| crystal | functional | remark | result |
|---|---|---|---|
| single Co atom adsorbed at an A-type, square-microfaceted step of Ir(111) | r2SCAN+rVV10 | - | d(Ir)_min at the bottom of the step 2.46 Å; Bader charge at the step's foot 0.54 e; Hirshfeld local magnetic moment magnitude at the bottom of the step 2.24 μB |
| isolated W adatom on Cu(111) whose top layer contains Ir at a fraction of 1/4 | r2SCAN+rVV10 | the adatom is metastable, as it's lower once it enters or rearranges the surface; the added element's arrangement is assumed | d$_{min}$(adatom–Ir) at the lowest-energy adsorption site 2.25 Å; vertical distance above the outermost atom of the clean surface, at the minimum-energy site 1.85 Å; Bader charge in the ground-state adsorption site 0.52 e; unsigned Hirshfeld spin moment of the adatom in its ground-state adsorption site 2.27 μB |